Computed values

| compound | system | theory | remark | energy relative to the rutile phase [meV per formula unit] |
|---|---|---|---|---|
| substitutionally doped TiO<sub>2</sub> (α-PbO<sub>2</sub> prototype, 16 formula units) with Ta occupying 1 of the Ti sites and N occupying 1 of the O sites | minimum-energy configuration among those examined, at zero applied stress | DFT-PBEsol | the same calculation in r2SCAN+rVV10 missed its lab check; these methods wrongly put other TiO2 phases below rutile; the α-PbO2-type cell's phonons weren't tested | -22.0 |
| anatase TiO2 with 1 Mg for Ti and 2 interstitial H in 16 formula units | lowest arrangement found, stress-free | r²SCAN+rVV10 | this method missed its lab check; the rutile cell can't hold a distortion that may lower it; these methods wrongly put other TiO2 phases below rutile | 20.1 |
| substitutionally doped TiO<sub>2</sub> (α-PbO<sub>2</sub> prototype, 16 formula units) with Ba occupying 1 of the Ti sites and F occupying 2 of the O sites | minimum-energy configuration among those examined, at zero applied stress | r²SCAN+rVV10 | this method missed its lab check; the rutile cell is partly reconstructed; the rutile cell can't hold a distortion that may lower it; the α-PbO2-type cell is partly reconstructed; these methods wrongly put other TiO2 phases below rutile; the α-PbO2-type cell's phonons weren't tested | -61.3 |
| anatase TiO2 with 1 Er for Ti and 1 interstitial H in 8 formula units | lowest arrangement found, stress-free | HSE06 on r²SCAN+rVV10 geometries | the same calculation in r2SCAN+rVV10 missed its lab check; these methods wrongly put other TiO2 phases below rutile | -72.9 |
| brookite TiO<sub>2</sub> with 1 Mg substituting for Ti and 1 O vacancy per 16 formula units | minimum-energy configuration among those examined, at zero applied stress | r²SCAN+rVV10 | this method missed its lab check; these methods wrongly put other TiO2 phases below rutile; the brookite cell's phonons weren't tested | -9.2 |
| anatase TiO2 with 1 Al for Ti and 1 Ta for Ti in 8 formula units | lowest arrangement found, stress-free | DFT-PBEsol | the same calculation in r2SCAN+rVV10 missed its lab check; these methods wrongly put other TiO2 phases below rutile | -57.7 |
| 8-formula-unit anatase TiO<sub>2</sub> supercell with 5 Ge substituted for Ti | disorder modeled by one quasirandom supercell at zero stress | r²SCAN+rVV10 | this method missed its lab check; these methods wrongly put other TiO2 phases below rutile | 158.4 |
| substitutionally doped TiO<sub>2</sub> (α-PbO<sub>2</sub> prototype, 16 formula units) with Mg occupying 1 of the Ti sites and F occupying 2 of the O sites | minimum-energy configuration among those examined, at zero applied stress | HSE06 on r²SCAN+rVV10 geometries | the same calculation in r2SCAN+rVV10 missed its lab check; these methods wrongly put other TiO2 phases below rutile; the α-PbO2-type cell's phonons weren't tested | 2.0 |
| Sn-substituted brookite TiO<sub>2</sub> (6 Sn replacing Ti per 8 formula units) | disorder modeled by one quasirandom supercell at zero stress | DFT-PBEsol | the same calculation in r2SCAN+rVV10 missed its lab check; these methods wrongly put other TiO2 phases below rutile; the brookite cell's phonons weren't tested | 97.2 |
| anatase cell of 8 TiO<sub>2</sub> units with 2 Ga and 1 Mo occupying Ti positions | minimum-energy configuration among those examined, at zero applied stress | r²SCAN+rVV10 | this method missed its lab check; these methods wrongly put other TiO2 phases below rutile | 42.1 |
| brookite TiO2 with 5 Zr for Ti in 8 formula units | one quasi-random cell, stress-free | DFT-PBEsol | the same calculation in r2SCAN+rVV10 missed its lab check; these methods wrongly put other TiO2 phases below rutile; the brookite cell's phonons weren't tested | -43.8 |
| anatase TiO2 with 1 Mg for Ti and 1 O vacancy in 8 formula units | lowest arrangement found, stress-free | r²SCAN+rVV10 | this method missed its lab check; the anatase cell is probably only metastable; these methods wrongly put other TiO2 phases below rutile | 5.4 |
| anatase TiO2 with 2 Hf for Ti in 8 formula units | one quasi-random cell, stress-free | HSE06 on r²SCAN+rVV10 geometries | the same calculation in r2SCAN+rVV10 missed its lab check; these methods wrongly put other TiO2 phases below rutile | -92.0 |
| α-PbO<sub>2</sub>-type TiO<sub>2</sub> supercell of 12 formula units with 2 Ti replaced by Zn and another 4 by Ta | minimum-energy configuration among those examined, at zero applied stress | DFT (LDA) | the same calculation in r2SCAN+rVV10 missed its lab check; these methods wrongly put other TiO2 phases below rutile; the α-PbO2-type cell's phonons weren't tested | -26.2 |
| TiO<sub>2</sub>:Ga (α-PbO<sub>2</sub> structure, 2 Ga_Ti and 1 V_O in the 8-f.u. cell) | minimum-energy configuration among those examined, at zero applied stress | DFT-PBEsol | the same calculation in r2SCAN+rVV10 missed its lab check; these methods wrongly put other TiO2 phases below rutile; the α-PbO2-type cell's phonons weren't tested | 8.6 |
| anatase cell of 8 TiO<sub>2</sub> units with 1 Sc and 1 Sb occupying Ti positions | minimum-energy configuration among those examined, at zero applied stress | HSE06 on r²SCAN+rVV10 geometries | the same calculation in r2SCAN+rVV10 missed its lab check; these methods wrongly put other TiO2 phases below rutile | -37.7 |
| α-PbO2-type TiO2 with 1 Al for Ti and 1 Cl for O in 16 formula units | lowest arrangement found, stress-free | r²SCAN+rVV10 | this method missed its lab check; the rutile cell can't hold a distortion that may lower it; these methods wrongly put other TiO2 phases below rutile; the α-PbO2-type cell's phonons weren't tested | -2.4 |
| anatase cell of 16 TiO<sub>2</sub> units in which fluorine replaces 4 of the oxygen atoms and 1 titanium atom is missing | minimum-energy configuration among those examined, at zero applied stress | DFT (LDA) | the same calculation in r2SCAN+rVV10 missed its lab check; these methods wrongly put other TiO2 phases below rutile | -13.6 |
| Sn-substituted brookite TiO<sub>2</sub> (4 Sn replacing Ti per 8 formula units) | disorder modeled by one quasirandom supercell at zero stress | HSE06 on r²SCAN+rVV10 geometries | the same calculation in r2SCAN+rVV10 missed its lab check; these methods wrongly put other TiO2 phases below rutile; the brookite cell's phonons weren't tested | 55.8 |
| Ti-site-substituted TiO<sub>2</sub> of α-PbO<sub>2</sub> type containing 4 Si per 8-formula-unit cell | disorder modeled by one quasirandom supercell at zero stress | r²SCAN+rVV10 | this method missed its lab check; these methods wrongly put other TiO2 phases below rutile; the α-PbO2-type cell's phonons weren't tested | 2.4 |
| Te-substituted brookite TiO<sub>2</sub> (1 Te replacing Ti per 16 formula units) | at equilibrium lattice parameters | DFT (LDA) | the same calculation in r2SCAN+rVV10 missed its lab check; these methods wrongly put other TiO2 phases below rutile; the brookite cell's phonons weren't tested | -23.2 |
| Ti-site-substituted TiO<sub>2</sub> of α-PbO<sub>2</sub> type containing 1 Zr per 16-formula-unit cell | at equilibrium lattice parameters | DFT (LDA) | the same calculation in r2SCAN+rVV10 missed its lab check; these methods wrongly put other TiO2 phases below rutile; the α-PbO2-type cell's phonons weren't tested | -38.0 |
| anatase TiO2 with 2 Ce for Ti in 8 formula units | one quasi-random cell, stress-free | r²SCAN+rVV10 | this method missed its lab check; the rutile cell is partly reconstructed; the anatase cell is partly reconstructed; these methods wrongly put other TiO2 phases below rutile | -110.3 |
| anatase-structured SnO<sub>2</sub> | at equilibrium lattice parameters | DFT-PBEsol | the same calculation in r2SCAN+rVV10 missed its lab check | 221.5 |
| α-PbO2-type TiO2 with 4 Ta for Ti and 1 Ti vacancy in 12 formula units | minimum-energy configuration among those examined, at zero applied stress | DFT-PBEsol | the same calculation in r2SCAN+rVV10 missed its lab check; the rutile cell can't hold a distortion that may lower it; these methods wrongly put other TiO2 phases below rutile; the α-PbO2-type cell's phonons weren't tested | -23.3 |
| α-PbO<sub>2</sub>-type TiO<sub>2</sub> supercell of 8 formula units with 1 Ti replaced by Y and another 1 by Ta | minimum-energy configuration among those examined, at zero applied stress | r²SCAN+rVV10 | this method missed its lab check; the α-PbO2-type cell is partly reconstructed; these methods wrongly put other TiO2 phases below rutile; the α-PbO2-type cell's phonons weren't tested | -94.0 |
| 8-formula-unit anatase TiO<sub>2</sub> supercell with 1 Hf substituted for Ti | at equilibrium lattice parameters | DFT (LDA) | the same calculation in r2SCAN+rVV10 missed its lab check; these methods wrongly put other TiO2 phases below rutile | -36.8 |
| brookite TiO2 with 1 Sr for Ti and 1 O vacancy in 8 formula units | lowest arrangement found, stress-free | DFT (LDA) | the same calculation in r2SCAN+rVV10 missed its lab check; the brookite cell is partly reconstructed; these methods wrongly put other TiO2 phases below rutile; the brookite cell's phonons weren't tested | -60.3 |
| α-PbO2-type TiO2 with 2 La for Ti and 2 Cl for O in 8 formula units | lowest arrangement found, stress-free | DFT-PBEsol | the same calculation in r2SCAN+rVV10 missed its lab check; the rutile cell is probably only metastable; the rutile cell is partly reconstructed; the α-PbO2-type cell is partly reconstructed; these methods wrongly put other TiO2 phases below rutile; the α-PbO2-type cell's phonons weren't tested | -119.8 |
| substitutionally doped TiO<sub>2</sub> (α-PbO<sub>2</sub> prototype, 8 formula units) with Sc occupying 2 of the Ti sites and F occupying 2 of the O sites | minimum-energy configuration among those examined, at zero applied stress | DFT-PBEsol | the same calculation in r2SCAN+rVV10 missed its lab check; these methods wrongly put other TiO2 phases below rutile; the α-PbO2-type cell's phonons weren't tested | -21.9 |
| anatase-type TiO<sub>2</sub> doped with 1 Ti-site Gd and 1 O-site F per 8 formula units | minimum-energy configuration among those examined, at zero applied stress | r²SCAN+rVV10 | this method missed its lab check; these methods wrongly put other TiO2 phases below rutile | -41.3 |
| anatase cell of 8 TiO<sub>2</sub> units with 2 In and 1 Mo occupying Ti positions | minimum-energy configuration among those examined, at zero applied stress | DFT-PBEsol | the same calculation in r2SCAN+rVV10 missed its lab check; these methods wrongly put other TiO2 phases below rutile | 10.0 |